DFT results

r2SCAN shifted to the HSE06 gap run on Ba3In2WO9 (Immm, No. 71) finished: onset of direct absorption at 1 per μm = 4.33 eV, computed onset above band gap = 0.51 eV, onset of direct absorption at 10 per μm = 4.73 eV, direct absorption at 589 nm = 0.00 per μm, efficiency of an ideal solar cell 0.5 μm thick by direct absorption = 0.0 %
r²SCAN run on MgAu2In2 (Pmmn, No. 59) finished: formation energy = -0.41 eV/atom
r2SCAN+rVV10 shifted to the HSE06 gap run on BaSr2SnSe4 (Imma, No. 74) finished: refractive index at 589 nm (along a) = 2.83, refractive index at 589 nm (along b) = 2.81, refractive index at 589 nm (along c) = 2.78
r²SCAN run on LiAcO2 (Cmcm, No. 63) finished: formation energy = -2.97 eV/atom
r²SCAN run on CaPtAuAl5 (Imm2) finished: elastic constant (C44) = 48.2 GPa, elastic constant (C55) = 52.0 GPa, elastic constant (C66) = 55.9 GPa
r²SCAN run on Ni4Au2Sn7 (C2/m) (remark: metallic, and in good metals electrons carry most of the heat) finished: bulk over shear modulus = 2.27, longitudinal sound speed = 4.13 km/s, transverse sound speed = 2.18 km/s, mean sound speed = 2.43 km/s, Debye temperature = 270 K, minimum lattice thermal conductivity = 0.66 W/(m K)
r²SCAN run on ScCrRh4Ga2 (P4/mmm, No. 123) finished: formation energy = -0.77 eV/atom
r²SCAN run on CsNp2F8 (C2/m, No. 12) finished: magnetisation = 0.45 T, spin polarisation at Fermi level = 100 %